Simulation summary

gaseous SiCl3(OPh); PBE0-D3(BJ); d_min(Si-Cl), central atom to ligand 2.017 Å; maximum centre–ligand Si–Cl bond distance 2.028 Å; coordination bond length Si-O, central atom to ligand 1.618 Å; IAO atomic charge at the Si centre 1.32 e; QTAIM charge on the central Si 3.06 e